Calculated properties

LDA gives YTh5 in #164 an enthalpy of formation of 0.00 eV/atom.
r²SCAN predicts that La11AgAl6B60 in #123 has a mass density of 4.64 g/cm3, an energy relative to competing phases of 15 meV/atom, a cohesive energy of the solid of 6.21 eV/atom and a density of states at the Fermi level of 0.13 per eV per atom.
r²SCAN predicts that orthorhombic SrNbO3 has a particle elongation (Gibbs–Wulff construction) of 1, a degree of flatness of the equilibrium particle shape of 1.04, a Wulff area fraction of the main facet family of 16 %, an average surface energy γ_avg of the Wulff particle of 1.42 J m⁻², a nanoparticle formation energy (size 5 nm) of -2.951 eV/atom and a sphericity of the equilibrium crystal shape of 0.96.
r²SCAN predicts that HfTa in #129 has a total magnetic moment per atom of 0.00 Bohr magnetons per atom.
r2SCAN+rVV10 predicts that the (11-23) surface of Pt2AsP3 in R-3 (remark: may be polar) has a surface energy per unit area of 2.03 J m⁻².
r²SCAN gives Sc2Zr2N3 in #12 a G of 115 GPa and an E of 284 GPa.
the study of doping limits (r2SCAN, against HSE06's band edges) gives Na2CuVO4 in #7 an n-type Fermi-level pinning position below the conduction band edge of 1.52 eV.
r²SCAN gives Rh3CuGa6 in #156 a total magnetic moment per atom of 0.00 Bohr magnetons per atom.
r2SCAN+rVV10 predicts that KMgSnSbO6 in #147 has a mass density of 4.99 g/cm3 and a cohesive energy of the solid of 4.61 eV/atom.
r²SCAN gives LaOI in #129 a G of 17 GPa and an E of 41 GPa.
r²SCAN predicts that Sm2MgHfO6 in #14 has a total (electronic + ionic) dielectric constant of 20.5.
GGA-PBEsol predicts that La3TaN4 in #12 has a total magnetic moment per atom of 0.00 Bohr magnetons per atom.
r2SCAN+rVV10 gives NiAs-type ScTe a theoretical band gap of 0.00 eV.
r2SCAN+D4 gives the (0001) surface plane of ZrCl2 in #194 an ionization energy of 4.17 eV.
HSE gives Ge in P6122 a theoretical band gap of 1.70 eV.
HSE gives Sr12Al14O33 in #82 a theoretical band gap of 2.84 eV.